LaIrGeN, (100)-oriented film, ~10 Å thick, indexed on the ordered crystal's axes, outermost Ir replaced by Pd | DFT (PBEsol) | mean distance to the nearest neighbour 2.117 Å | height between the outermost atoms 8.350 Å | distance from a replaced site to the nearest atom of the rest of the film 2.368 Å
orthorhombic V2Pt (space group Fmmm), (001) surface plane, 11.7 Å thick | r2SCAN meta-GGA | mean distance to the nearest neighbour 2.653 Å | distance between the film's outermost nuclei 9.830 Å | shortest distance between two atoms 2.653 Å
Zr3PtPd2Al3 (space group P-62m), (10-10) surface, 11.9 Å film | r2SCAN meta-GGA | mean distance to the nearest neighbour 2.636 Å | distance between the film's outermost nuclei 10.39 Å | shortest distance between two atoms 2.559 Å
InGaSSe (space group Pmn21), (100) surface, 3.9 Å film | DFT (PBEsol) | mean distance to the nearest neighbour 2.467 Å | distance between the film's outermost nuclei 3.124 Å | shortest distance between two atoms 2.447 Å
hexagonal Y2FeCo3 (space group P63/mmc), (10-10) surface plane, 8.8 Å thick | DFT (PBEsol) | mean distance to the nearest neighbour 2.506 Å | distance between the film's outermost nuclei 7.654 Å | shortest distance between two atoms 2.306 Å
monoclinic ZrTiN2 (space group C2/m), (010) surface plane, 4.7 Å thick | r2SCAN meta-GGA | mean distance to the nearest neighbour 2.092 Å | distance between the film's outermost nuclei 3.049 Å | shortest distance between two atoms 2.023 Å
YPt3As (space group I4mm), (100) surface, 10.0 Å film | r2SCAN meta-GGA | mean distance to the nearest neighbour 2.504 Å | distance between the film's outermost nuclei 9.033 Å | shortest distance between two atoms 2.298 Å
CuIn2Sb2 (space group P21/c), (001) surface, 8.4 Å film | r2SCAN meta-GGA | mean distance to the nearest neighbour 2.695 Å | distance between the film's outermost nuclei 7.841 Å | shortest distance between two atoms 2.570 Å
tetragonal Zr2AsN (space group P4/mmm), (110) surface plane, 10.1 Å thick | r2SCAN meta-GGA | mean distance to the nearest neighbour 2.296 Å | distance between the film's outermost nuclei 9.295 Å | shortest distance between two atoms 1.991 Å
CaCo2SiP (space group I4mm), (100) surface, 7.6 Å film | r2SCAN meta-GGA | mean distance to the nearest neighbour 2.286 Å | distance between the film's outermost nuclei 6.286 Å | shortest distance between two atoms 2.080 Å
orthorhombic HfTiBi (space group Pnma), (010) surface plane, 7.6 Å thick | r2SCAN meta-GGA | mean distance to the nearest neighbour 2.828 Å | distance between the film's outermost nuclei 6.481 Å | shortest distance between two atoms 2.751 Å
elpasolite K2NaCrF6, (110) surface plane, 8.8 Å thick | HSE06 hybrid DFT | mean distance to the nearest neighbour 2.096 Å | distance between the film's outermost nuclei 8.335 Å | shortest distance between two atoms 1.857 Å